Calculated properties

We ran SevenNet-0+D3(BJ) (machine-learned potential) on Cs₂CdSe₂ (Ibam, #72) and found that its Hill-averaged shear modulus G_H is 5.72 GPa, its Young's modulus (Voigt–Reuss–Hill average) is 15.30 GPa, its Voigt-Reuss-Hill Poisson ratio ν_VRH is 0.338, its polycrystalline longitudinal elastic wave velocity v_l is 2.239 km s⁻¹, its polycrystalline shear wave velocity is 1.109 km s⁻¹ and its θ_D^el is 109.9 K. When YAuO₂ (P6₃/mmc, #194) is calculated with PBEsol (remark: without LO-TO splitting), the highest optical phonon frequency at Γ is 684 cm^-1.